Simulation summary

When CaFe6Ge6 (No. 191) is calculated with r²SCAN, the ⟨q_Bader⟩(Ca) is 1.28 e, the ⟨q_Bader⟩(Fe) is 0.15 e and the ⟨q_Bader⟩(Ge) is -0.37 e. We ran r²SCAN on Rb3CmV2O8 (No. 164) and found that its ⟨q_Bader⟩(Rb) is 0.87 e, its mean net Bader charge per curium atom is 2.19 e, its ⟨q_Bader⟩(V) is 2.23 e and its ⟨q_Bader⟩(O) is -1.16 e. We ran r²SCAN on gold(I) sulfide (No. 63) and found that its ⟨q_Bader⟩(Au) is 0.17 e and its ⟨q_Bader⟩(S) is -0.34 e. When AgCa6Pt5 (No. 65) is calculated with r²SCAN, the ⟨q_Bader⟩(Ca) is 1.37 e, the ⟨q_Bader⟩(Pt) is -1.49 e and the ⟨q_Bader⟩(Ag) is -0.73 e. We ran r²SCAN+rVV10 on CeInS4Si (No. 2) and found that its ⟨q_Bader⟩(Ce) is 1.91 e, its ⟨q_Bader⟩(In) is 0.76 e, its ⟨q_Bader⟩(Si) is 2.69 e and its ⟨q_Bader⟩(S) is -1.34 e. We ran r²SCAN+rVV10 on Rb3Sc2TiSe6 (C2/m) and found that its ⟨q_Bader⟩(Rb) is 0.78 e, its ⟨q_Bader⟩(Sc) is 1.82 e, its ⟨q_Bader⟩(Ti) is 1.65 e and its ⟨q_Bader⟩(Se) is -1.27 e. When P2Se6TlY (No. 4) is calculated with r²SCAN+rVV10, the ⟨q_Bader⟩(Tl) is 0.60 e, the ⟨q_Bader⟩(Y) is 1.96 e, the ⟨q_Bader⟩(P) is 0.42 e and the ⟨q_Bader⟩(Se) is -0.57 e. When Sr6As3P (P21/c) is calculated with r²SCAN+rVV10, the ⟨q_Bader⟩(Sr) is 1.39 e, the ⟨q_Bader⟩(As) is -2.08 e and the ⟨q_Bader⟩(P) is -2.10 e. We ran r²SCAN on BiCuMg (No. 186) and found that its ⟨q_Bader⟩(Mg) is 1.57 e, its ⟨q_Bader⟩(Cu) is -0.57 e and its ⟨q_Bader⟩(Bi) is -1.00 e. We ran r²SCAN on PrAg2In (Fm-3m) and found that its ⟨q_Bader⟩(Pr) is 1.46 e, its ⟨q_Bader⟩(Ag) is -0.66 e and its ⟨q_Bader⟩(In) is -0.14 e. When Ir2MnRu (No. 123) is calculated with r²SCAN, the ⟨q_Bader⟩(Mn) is 0.92 e, the ⟨q_Bader⟩(Ru) is 0.10 e and the ⟨q_Bader⟩(Ir) is -0.51 e. When Ba3In3Pd2 (No. 63) is calculated with r²SCAN, the ⟨q_Bader⟩(Ba) is 1.16 e, the ⟨q_Bader⟩(Pd) is -1.09 e and the ⟨q_Bader⟩(In) is -0.43 e.